First-principles data

Task: estimate the r²SCAN+rVV10 result for CsCuInBr₆ (P1).
Answer: hole effective mass at 7° from [11̄0] 4.3 mₑ, hole effective mass at 10° from [110] 12 mₑ and hole mass 7° off the ab-plane normal 17 mₑ

Q: What does DFT (r2SCAN) give for morinite (NaCa₂Al₂(PO₄)₂(OH)F₄·2H₂O)?
A: The hole eff. mass (a direction) is 2.2 mₑ.

Q: What does r²SCAN+rVV10 give for Cs₂Ba₃Cu₂Sb₂S₁₀ (C2/m)?
A: The mh* (∥ b) is 1.7 mₑ, the hole effective mass at 7° from [101̄] is 5.9 mₑ and the hole effective mass at 25° from [101] is 11 mₑ.

Q: What does r²SCAN+rVV10 give for K₂Na₃TlBr₆ (C2/m)?
A: The effective hole mass along a direction tilted 11° from the c axis is 0.74 mₑ, the hole effective mass at 11 degrees from the direction perpendicular to the bc plane is 2.1 mₑ and the mh* (∥ b) is 4.0 mₑ.